trigonal PtInAl2 in P-3m1 / PBE / density of states within about 0.2 eV of the Fermi level 0.322 states/eV per atom / mean Fermi velocity 9.265 10⁵ m/s
BaSrRu2O6 in P4/mmm, -0.5% biaxial strain in the (100) plane / MACE-MPA-0 (machine-learned potential) / volume 13.0 Å³/atom
rhombohedral lanthanum lutetium oxide in R-3c / PBEsol (remark: doubtful) / hole mass (harmonic mean over directions) 0.843 m_e
monoclinic ordered Si0.375Ge0.625 in Pm, under biaxial strain of +1% in the (010) plane / HSE06@PBE / calculated band gap 0.73 eV
vanadium disulfide, ultrathin sheet, uniaxially strained in-plane by +1.5%, normal to a shortest lattice vector / r²SCAN / lowest optical phonon at the zone centre (negative if imaginary) 196.8 cm⁻¹
Ge4SSeTe2 in P2/m / PBE (remark: doubtful: the gap is so narrow that the bands may be inverted) / electron effective mass 0.11 m_e
Fe5Pd in P-3m1 / PBE (remark: not the ground state) / density of states within about 0.4 eV of the Fermi level 1.158 states/eV per atom / spin polarisation near the Fermi level -64.04 % / largest spin moment on one atom 2.804 μB
EuGe2-type strontium digermanide / PBEsol (remark: without LO-TO splitting) / highest zone-center phonon 221 cm-1
orthorhombic Sn2CGe in Pmm2 / PET-OMAD-S (machine-learned potential) (remark: doubtful: it relaxed to a cell whose proportions differ from the given one's by over 8%) / lowest optical phonon at the zone centre (negative if imaginary) 55.02 cm⁻¹
hexagonal HfZr5O6 in P-6, cell parameters taken from HfTi5O6 / PBE / density of states within about 0.4 eV of the Fermi level 0.074 states/eV per atom
hexagonal HfCr in P-6m2 / LAK / density of states within about 0.2 eV of the Fermi level 0.917 states/eV per atom / mean Fermi velocity 3.427 10⁵ m/s / spin polarisation near the Fermi level 26.50 % / largest spin moment on one atom 2.918 μB
rhombohedral Co3NiGeSi3 in R3, cell parameters taken from Co3PtGeSi3 / PBE / mean distance to the nearest neighbour 2.354 Å / mean distance from the Ni site to its 13 nearest neighbours 2.632 Å
hexagonal HfMn6Sn6 in P6/mmm, under biaxial strain of +1.5% in the (0001) plane / PBE / magnetic moment 1.02 μB/atom
monoclinic In5Sb4Bi in Cm / PET-OMat-S (machine-learned potential) / lowest optical phonon at the zone centre (negative if imaginary) 14.14 cm⁻¹
rhombohedral ordered Si2.5Ge0.5C2 in R3m / PBEsol (remark: doubtful: the cell's symmetry or starting geometry may have kept it from a lower structure) / lattice constant a 3.053 Å / lattice constant c 44.49 Å / density 3.622 g/cm³ / mean distance to the nearest neighbour 1.939 Å / shortest distance from Si to its first shell of neighbours 1.869 Å / longest distance from Si to its first shell of neighbours 1.913 Å
orthorhombic CoNiGe2 in Pmc21 / r²SCAN / density of states within about 0.2 eV of the Fermi level 0.274 states/eV per atom
hexagonal LuAl3 in P63/mmc / RPBE / density of states within about 0.2 eV of the Fermi level 0.408 states/eV per atom
orthorhombic IrCo2NiAl4 in Pmmm, under biaxial strain of -1.5% in the (001) plane / PBE / calculated band gap 0.00 eV
orthorhombic In3PAs2 in Imm2 / r²SCAN / energy relative to the C2 order with 50% unlike pairs 0.059 meV/atom
tetragonal ordered CsBr0.5I0.5 in P4/mmm / MACE-MPA-0 (machine-learned potential) / elastic constant C44 3.48 GPa
monoclinic Sn2Si4C5Ge in Pm, +1.2% uniaxial strain parallel to [100] / r²SCAN / density of states within about 0.4 eV of the Fermi level 0.085 states/eV per atom / energy relative to the unstrained cell 1.151 meV/atom / uniaxial stress, positive in tension 2.449 GPa
orthorhombic WV2ReS8 in Pmm2, cell parameters taken from WMo2ReS8 / rev-vdW-DF2 / calculated band gap 0.00 eV
tetragonal Zr2Au in I4/mmm / PBEsol / lattice constant a 3.265 Å / lattice constant c 11.53 Å / density 10.25 g/cm³ / mean distance to the nearest neighbour 2.954 Å [expt.: a = 3.28, c = 11.6 Å (C11b)]
triclinic CuMnO2 in P-1, pressurized to 4.5 GPa / r²SCAN+rVV10 / electron effective mass 0.98 m_e